Computed values

1. Fr2VCl5F in I4mm: r2SCAN+U+rVV10 nearest neighbours (V–F) 1.77 Å, nearest neighbours (V–Cl) 2.31 Å, nearest neighbours (Fr–Cl) 3.60 Å
2. apatite-type Ba5Mn3O12F: r2SCAN+U nearest neighbours (Mn–O) 1.69 Å, nearest neighbours (Ba–O) 2.66 Å, nearest neighbours (Ba–F) 3.07 Å
3. CaMgRhIn3 in Pmma: DFT-r2SCAN nearest neighbours (Mg–Rh) 2.65 Å, nearest neighbours (Rh–In) 2.77 Å, nearest neighbours (Ca–Rh) 3.05 Å
4. Ba2GdPaO6 in Fm-3m, no. 225: DFT-r2SCAN nearest neighbours (Pa–O) 2.17 Å, nearest neighbours (Gd–O) 2.26 Å, nearest neighbours (Ba–O) 3.13 Å
5. AcSbBr6 in C2/m, no. 12: r2SCAN+rVV10 nearest neighbours (Sb–Br) 2.79 Å, nearest neighbours (Ac–Br) 3.00 Å
6. Mg3Ga8 in C2/m: DFT-r2SCAN nearest neighbours (Ga–Ga) 2.50 Å, nearest neighbours (Mg–Ga) 2.74 Å
7. Li4PbPdO6 in C2, no. 5: DFT-r2SCAN nearest neighbours (Li–O) 2.00 Å, nearest neighbours (Pd–O) 2.01 Å, nearest neighbours (Pb–O) 2.17 Å
8. La5Sn11 in Immm, no. 71: DFT-r2SCAN nearest neighbours (Sn–Sn) 2.93 Å, nearest neighbours (La–Sn) 3.20 Å
9. Mg2NiRh in P4/mmm, no. 123: DFT-r2SCAN nearest neighbours (Mg–Ni) 2.64 Å, nearest neighbours (Mg–Rh) 2.65 Å
10. Ca2AcSbO6 in Pc, no. 7: DFT-r2SCAN nearest neighbours (Sb–O) 1.98 Å, nearest neighbours (Ca–O) 2.26 Å, nearest neighbours (Ac–O) 2.48 Å
11. CsRh2O4 in Pmmn: DFT-r2SCAN nearest neighbours (Rh–O) 2.01 Å, nearest neighbours (Cs–O) 2.89 Å
12. CaSc2Ga6 in Immm, no. 71: DFT-r2SCAN nearest neighbours (Ga–Ga) 2.49 Å, nearest neighbours (Sc–Ga) 2.71 Å, nearest neighbours (Ca–Ga) 3.07 Å
13. PdCu2 in I4/mmm, no. 139: DFT-r2SCAN nearest neighbours (Cu–Cu) 2.45 Å, nearest neighbours (Pd–Cu) 2.59 Å
14. Sc3Mg2Pd3 in P63/mcm, no. 193: DFT-r2SCAN nearest neighbours (Mg–Mg) 2.75 Å, nearest neighbours (Sc–Pd) 2.76 Å
15. TbPdGa2 in Cmcm, no. 63: DFT-r2SCAN nearest neighbours (Ga–Ga) 2.57 Å, nearest neighbours (Pd–Ga) 2.66 Å, nearest neighbours (Tb–Pd) 2.93 Å
16. Sr2Au4Zn3Bi in P-4m2, no. 115: DFT-r2SCAN nearest neighbours (Au–Zn) 2.51 Å, nearest neighbours (Au–Bi) 2.86 Å, nearest neighbours (Sr–Au) 3.44 Å
17. La2SnSe in I41/amd, no. 141: r2SCAN+rVV10 nearest neighbours (La–Se) 3.12 Å, nearest neighbours (La–Sn) 3.17 Å
18. Ag7ZnF12 in R-3, no. 148: DFT-r2SCAN nearest neighbours (Zn–F) 2.03 Å, nearest neighbours (Ag–F) 2.18 Å
19. Y4InGa12 in Im-3m, no. 229: DFT-r2SCAN nearest neighbours (Ga–Ga) 2.69 Å, nearest neighbours (In–Ga) 2.81 Å, nearest neighbours (Y–Ga) 3.09 Å
20. RbPbYTe3 in P21/m, no. 11: r2SCAN+rVV10 nearest neighbours (Pb–Te) 2.94 Å, nearest neighbours (Y–Te) 3.04 Å, nearest neighbours (Rb–Te) 3.59 Å
21. Mg8Ru in I4/mmm, no. 139: DFT-r2SCAN nearest neighbours (Mg–Ru) 2.76 Å, nearest neighbours (Mg–Mg) 2.96 Å
22. Ti4Ni15Cu in P4/mmm, no. 123: DFT-r2SCAN nearest neighbours (Ni–Cu) 2.48 Å, nearest neighbours (Ni–Ni) 2.48 Å, nearest neighbours (Ti–Ni) 2.49 Å
23. KGaNpO5 in C2/c, no. 15: DFT-r2SCAN nearest neighbours (Ga–O) 1.85 Å, nearest neighbours (Np–O) 2.05 Å, nearest neighbours (K–O) 2.58 Å
24. C13H18BF4NO2 in P21: r2SCAN+rVV10 nearest neighbours (H–N) 1.02 Å, nearest neighbours (C–H) 1.08 Å, nearest neighbours (C–O) 1.21 Å, nearest neighbours (B–F) 1.38 Å, nearest neighbours (C–C) 1.39 Å